Simulation summary

formula	symmetry	system	theory	remark	ionization energy [eV]	experimental value
Ge<sub>2</sub>Sb<sub>2</sub>Te<sub>5</sub>(010)	Cm	6.0 Å thick film	GGA-PBEsol	-	4.35	-
double perovskite ReBa<sub>2</sub>LiO<sub>6</sub>(110)	-	11.4 Å thick film	GGA-PBEsol	-	5.60	-
ordered Cd<sub>0.5</sub>Zn<sub>0.5</sub>Te(11-20)	R3m	8.9 Å thick film	HSE06@PBE	-	5.69	-
BaAg2SnS4	I222	(010) surface, 10.7 Å film	GGA-PBEsol	-	5.33	-
ordered InSe<sub>0.5</sub>S<sub>0.5</sub>	R3m	freestanding sheet, 2 ML	PBE+D3	doubtful	5.71	-
magnesium cadmium zinc oxide (Mg<sub>2</sub>CdZn<sub>3</sub>O<sub>6</sub>)	P31m	(10-10) surface plane, 9.9 Å thick film	GGA-PBEsol	-	5.78	-
BiSbSe3	R3m	sheet, 2 layers	PBE+D3(BJ)	doubtful	5.34	-
ordered Cd<sub>0.5</sub>Zn<sub>0.5</sub>O(11-20)	R3m	5.0 Å thick film	GGA-PBEsol	-	5.63	-
rock-salt MgO(110)	-	10.4 Å thick film	RPBE+D3	-	4.50	MgO (Fm-3m): ionisation energy 6.7 eV (MIES)
Na2HgO2	I4/mmm	(110) surface, 4.9 Å film	HSE06@PBE	-	6.09	-
tetragonal SiS<sub>2</sub>(110)	-	7.8 Å thick film	GGA-PBE	-	6.71	-
2H-AlN(10-10)	-	8.1 Å thick film	HSE06@PBE	-	6.54	AlN (P63mc): ionisation energy 9.5 eV (air-exposed epitaxial film, unchanged after sputter and anneal, synchrotron ARUPS)
ZrTiO4	I-4m2	(100) surface, 3.9 Å film	LDA+U	-	7.28	-
aluminum indium oxide (AlInO<sub>3</sub>)	R3c	(11-20) surface plane, 5.2 Å thick film	WC	-	6.40	-
Si<sub>2</sub>CN<sub>4</sub>(100)	Aea2	13.8 Å thick film	optB88-vdW	-	6.75	-
3C-SiC	F-43m	(110) surface, 15.5 Å film, hydrogen-capped	r²SCAN	-	5.26	-
AgP<sub>2</sub>BiSe<sub>6</sub>	R-3	freestanding sheet, 4 ML	DFT-LDA	-	5.68	-
B<sub>2</sub>CS	-	freestanding sheet	r2SCAN+rVV10	-	4.93	-
zinc-blende AlP(110)	-	11.6 Å thick film	HSE06@PBE	-	6.21	-
α-CsCl(110)	Pm-3m	5.6 Å thick film	HSE	-	6.36	CsCl (Pm-3m): ionisation energy 7.71 eV (photoelectric threshold)
Bi<sub>4</sub>Sb<sub>2</sub>Se<sub>9</sub>	-	freestanding sheet	r²SCAN	-	5.78	-
SnPt2SSe5	Cm	sheet, 1 layer	GGA-PBEsol	doubtful	5.54	-
tetragonal BiOI	-	freestanding sheet, 3 ML	r2SCAN+D3(BJ)	-	6.58	-
lead tin telluride (PbSn<sub>4</sub>Te<sub>5</sub>)	I4/mmm	(110) surface plane, 6.4 Å thick film	RPBE	-	4.13	-
scandium copper indium oxide (ScCu<sub>2</sub>InO<sub>4</sub>)	P-3m1	(11-20) surface plane, 8.1 Å thick film	DFT-LDA	-	4.64	-
ordered In<sub>0.5</sub>Al<sub>0.5</sub>N(010)	Pna2<sub>1</sub>	16.6 Å thick film	GGA-PBEsol	-	5.65	-
α-Ga<sub>2</sub>O<sub>3</sub>(0001)	-	4.5 Å thick film	HSE06@PBE	-	7.45	-
rock-salt SnTe(001)	-	6.3 Å thick film	revPBE	-	3.72	-
CuInTe2	I-42d	(110) surface, 6.5 Å film	DFT-LDA	-	4.98	-
orthorhombic tridymite (SiO2)	C2221	(110) surface, 13.1 Å film	PBEsol+D3(BJ)	-	6.96	SiO2 (amorphous): ionisation energy 9.4 eV
ordered Hf<sub>0.5</sub>Ti<sub>0.5</sub>O<sub>2</sub>(001)	P2/c	10.2 Å thick film	GGA-PBE	-	6.77	-
ordered MoSe<sub>1.5</sub>Te<sub>0.5</sub>	Pmc2<sub>1</sub>	freestanding sheet, number of layers: 1	HSE06@PBE	doubtful	5.02	-